Within r2SCAN+rVV10, tetrakis(dimethylamido)hafnium adsorbed on a full inhibitor layer of (dimethylamino)trimethylsilane (bound by SiMe3(NMe2) + H* → SiC3H9* + C2H7N; 2.5 per nm²), less one molecule per cell, on OH-terminated amorphous HfO2 (6.7 OH nm⁻²) (1.19 nm² cell) (remark: not checked against measurements; one patch of a glass that a learned potential made) is found to have an energy of molecular adsorption, with negative values meaning bound of -1.04 eV.
Trichloro(cyclopentadienyl)hafnium adsorbed on a full inhibitor layer of acetic acid (bound by AcOH + OH* → C2H3O2* + H2O; 3.4 per nm²), less one molecule per cell, on amorphous SiO2 with 4.1 OH per nm² (1.45 nm² cell) was studied in optB88-vdW//r2SCAN+rVV10 (remark: not checked against measurements; one patch of a glass that a learned potential made; the slab has a lower form), where its energy of molecular adsorption, with negative values meaning bound equals -1.02 eV.
(ethylcyclopentadienyl)(pyrrolyl)ruthenium adsorbed on AlN(0001) with a mixed 3:1 NH2:NH3 termination, one group on every top Al atom (1.00 nm² cell) was studied in HSE06-D3(BJ)//r2SCAN+rVV10 (remark: not checked against measurements; the polar slab has an unscreened field), where its energy of molecular adsorption, with negative values meaning bound equals -0.84 eV.
Si3H8 adsorbed on dimerized Si(100)-(2×1) surface saturated with one H atom per dimer atom (1.18 nm² cell) was studied in r2SCAN+rVV10 (remark: not checked against measurements), where its energy of molecular adsorption, with negative values meaning bound equals -0.43 eV.
MoO2Cl2 adsorbed on clean NiAl (110) facet (0.92 nm² cell) was studied in rev-vdW-DF2//r2SCAN+rVV10 (remark: not checked against measurements; a structure isn't fully relaxed), where its energy of molecular adsorption, with negative values meaning bound equals -2.38 eV.
Bis(acetylacetonato)dioxomolybdenum adsorbed on a full inhibitor layer of butanethiol (bound by BuSH → C4H9S* + ½ H2; 5.9 per nm²), less one molecule per cell, on bare Mo(110) slab (1.54 nm² cell) was studied in optB88-vdW//r2SCAN+rVV10 (remark: not checked against measurements), where its energy of molecular adsorption, with negative values meaning bound equals -0.99 eV.
Within optB88-vdW//r2SCAN+rVV10, tetrakis(dimethylamido)hafnium adsorbed on a full inhibitor layer of (dimethylamino)trimethylsilane (bound by SiMe3(NMe2) → SiC5H14N* + ½ H2; 1.8 per nm²), less one molecule per cell, on bare Pt(111) slab (1.67 nm² cell) (remark: not checked against measurements) is found to have an energy of molecular adsorption, with negative values meaning bound of -2.91 eV.
Within r2SCAN+rVV10, methoxo(methyl)bis(methylcyclopentadienyl)hafnium adsorbed on a full inhibitor layer of acetic acid (bound by AcOH + NH2* → C2H3O2* + NH3; 4.3 per nm²), less one molecule per cell, on amorphous Si3N4 with 4.3 NH2 and 4.3 NH per nm² (1.16 nm² cell) (remark: not checked against measurements; one patch of a glass that a learned potential made; the slab has a lower form) is found to have an energy of molecular adsorption, with negative values meaning bound of -1.07 eV.
HfCl4 adsorbed on a full inhibitor layer of N,N-dimethylaniline (bound by PhNMe2 → C8H10N* + ½ H2; 1.9 per nm²), less one molecule per cell, on bare Ru(0001) slab (1.57 nm² cell) was studied in r2SCAN+rVV10 (remark: not checked against measurements), where its energy of molecular adsorption, with negative values meaning bound equals -3.31 eV.
Within HSE06-D3(BJ)//r2SCAN+rVV10, bis(tert-butylimido)bis(dimethylamido)molybdenum adsorbed on a full inhibitor layer of acetylacetone (enol) (bound by Hacac + OH* → C5H7O2* + H2O; 3.6 per nm²) on OH-terminated amorphous Al2O3 (7.2 OH nm⁻²) (1.11 nm² cell) (remark: not checked against measurements; crowded by its periodic images; one patch of a glass that a learned potential made; the slab has a lower form) is found to have an energy of molecular adsorption, with negative values meaning bound of -0.84 eV.
Hf(NO3)4 adsorbed on amorphous MoO3 with 4.1 OH per nm² (a model of molybdenum's native oxide) (1.46 nm² cell) was studied in rev-vdW-DF2//r2SCAN+rVV10 (remark: not checked against measurements; one patch of a glass that a learned potential made), where its energy of molecular adsorption, with negative values meaning bound equals -0.97 eV.
Tetrakis(dimethylamido)hafnium adsorbed on H/O/TiN(111) with a full O layer on the next-layer N sites and an H:O ratio of 1:3, H sitting on O (0.93 nm² cell) was studied in rev-vdW-DF2//r2SCAN+rVV10 (remark: not checked against measurements; a lower, reacted state exists), where its energy of molecular adsorption, with negative values meaning bound equals -0.55 eV.
Within r2SCAN+rVV10, MoCl5 adsorbed on a full inhibitor layer of acetylacetone (enol) (bound by Hacac → C5H7O2* + H*; 2.6 per nm²) on pristine C54-TiSi2(001) (1.57 nm² cell) (remark: not checked against measurements; the adsorbed precursor is ionized, so this holds only at about one per cell; the slab has a lower form) is found to have an energy of molecular adsorption, with negative values meaning bound of -2.25 eV.
Within rev-vdW-DF2//r2SCAN+rVV10, (cyclopentadienyl)trimethoxohafnium adsorbed on a full inhibitor layer of butanethiol (bound by BuSH → C4H9* + S* + ½ H2; 2.7 per nm²) on bare W(110) slab (1.48 nm² cell) (remark: not checked against measurements) is found to have an energy of molecular adsorption, with negative values meaning bound of -0.76 eV.
H2 adsorbed on wurtzite CoO(0001) with 5.7 bridging OH per nm² (a model of cobalt's native oxide), carrying the product of MoCl5 → MoCl4* + Cl* (1.40 nm² cell) was studied in r2SCAN+rVV10 (remark: not checked against measurements; the precursor's own reaction is doubtful), where its energy of molecular adsorption, with negative values meaning bound equals -0.16 eV.
MoCl5 adsorbed on a full inhibitor layer of bis(dimethylamino)dimethylsilane (bound by SiMe2(NMe2)2 + H* → SiC4H12N* + C2H7N; 2.0 per nm²) on OH-terminated amorphous TiO2 (4.1 OH nm⁻²) (1.46 nm² cell) was studied in r2SCAN+rVV10 (remark: not checked against measurements; one patch of a glass that a learned potential made; the adsorbed precursor is ionized, so this holds only at about one per cell), where its energy of molecular adsorption, with negative values meaning bound equals -0.91 eV.
Within HSE06-D3(BJ)//r2SCAN+rVV10, tricarbonyl(trimethylenemethane)ruthenium adsorbed on a full inhibitor layer of butanal (bound by butanal + H* → C4H9O*; 3.0 per nm²) on hydroxylated monoclinic ZrO2 (-111) surface with a bridging OH density of 4.5 nm⁻² (1.33 nm² cell) (remark: not checked against measurements) is found to have an energy of molecular adsorption, with negative values meaning bound of -0.62 eV.
Within optB88-vdW//r2SCAN+rVV10, tetrakis(dimethylamido)hafnium adsorbed on a full inhibitor layer of pyrrole (bound by pyrrole → C4H4N* + ½ H2; 4.0 per nm²), less one molecule per cell, on bare Cu(111) slab (1.48 nm² cell) (remark: not checked against measurements; the inhibitors move aside, over an unknown barrier) is found to have an energy of molecular adsorption, with negative values meaning bound of -1.36 eV.
Within HSE06-D3(BJ)//r2SCAN+rVV10, MoCl5 adsorbed on a full inhibitor layer of butylphosphonic acid (bound by BuPO3H2 + OH* → PC4H10O3* + H2O; 4.7 per nm²), less one molecule per cell, on OH-terminated amorphous Ta2O5 (4.7 OH nm⁻²) (1.27 nm² cell) (remark: not checked against measurements; includes a rearrangement of the surface; one patch of a glass that a learned potential made; the reference layer relaxed to a lower form; the slab has a lower form) is found to have an energy of molecular adsorption, with negative values meaning bound of -1.31 eV.